[HSE06 on r2SCAN geometries] InGaZnO4 in the amorphous state, O atom (bonded to 1 Ga and 3 Zn; 2.71 Å from the defect) at an O vacancy (charge +2; the missing O was bonded to 2 Ga and 1 Zn; nearest metals Zn at 1.8 Å, Ga at 2.2 Å, Ga at 2.3 Å, Zn at 2.9 Å and Zn at 3.4 Å) (remark: such values missed their lab check; a learned potential made the glass): quadrupole coupling C_Q of ¹⁷O = -1.43 MHz